Simulation summary

Formula & Symmetry & Method & Magnetization M [μ_B/atom] \\
\hline
In$_2$MgSc$_3$ & C2/m & r2SCAN & 0.00 \\
Rh$_6$CrMo$_3$ & P2$_1$/m & r2SCAN & 0.00 \\
Al$_2$Ni$_{15}$La$_2$ & R-3m & r2SCAN & 0.30 \\
AlFe$_6$V$_5$ & Immm & r2SCAN & 0.41 \\
C$_{16}$H$_{32}$N$_6$NiO$_{14}$ & P-1 & r2SCAN+rVV10 & 0.03 \\
FeYb$_2$C$_4$ & Ibam & r2SCAN & 0.00 \\
Sr4Ag & I4/m & r2SCAN & 0.03 \\
AlRuFeCr & Imm2 & r2SCAN & 0.00 \\